PBE0-D3(BJ)//ωB97X-D3(BJ) run on gas-phase dissociation Al(NEtMe)2 → Al(NEtMe) + NEtMe (remark: not checked against measurements) finished: bond dissociation energy at 0 K = 1.95 eV